First-principles data

Q: What does r2SCAN with semicore states give for an In atom (bonded to 6 O at 2.10 to 2.30 Å) in a-In–Ga–Zn–O with cation ratio In:Ga:Zn = 5:1:6 (defect-free, quenched sample 3) (remark: such values missed their lab check, which had only other elements; a learned potential made the glass)?
A: The nuclear quadrupole interaction constant C_Q(¹¹⁵In) is -100 MHz.

Q: What does r2SCAN ΔSCF on HSE06 geometries give for an O atom (bonded to 3 Hf at 2.03 to 2.24 Å; 1.8 Å from the defect's centre; 2.5 Å into the amorphous HfO2 from the interface) at an O vacancy (charge +1; spin moment 1 μB; 4.1 Å into the amorphous HfO2 from the interface) in a stack of a-HfO2 on a-Al2O3 (remark: atoms' shifts narrowly missed their lab check; one small model of the interface; the mean of any spin-split line; includes a wider rearrangement of the stack)?
A: The ΔBE(O 1s) vs. the interior mean of defect-free amorphous HfO2 is 0.64 eV.

Task: estimate the r2SCAN result for CdTe (space group F-43m) (in tension along [100], other stresses relaxed) (remark: past the first instability in r2SCAN).
Answer: lateral strain normal to both the tensile axis and [010] at 47.5% elongation -13.7 %

Q: What does ωB97X-D3(BJ) give for gaseous NbOCl2⁻ (triplet, anion of: dichlorooxoniobium) (remark: a ground state's spin is unsure)?
A: The ω_harm (mode 1 of 6, numbered by increasing wavenumber) is 88 cm⁻¹, the ω_harm (mode 2 of 6, numbered by increasing wavenumber) is 105 cm⁻¹, the ω_harm (mode 3 of 6, numbered by increasing wavenumber) is 168 cm⁻¹, the ω_harm (mode 4 of 6, numbered by increasing wavenumber) is 308 cm⁻¹, the ω_harm (mode 5 of 6, numbered by increasing wavenumber) is 350 cm⁻¹ and the ω_harm (mode 6 of 6, numbered by increasing wavenumber) is 983 cm⁻¹.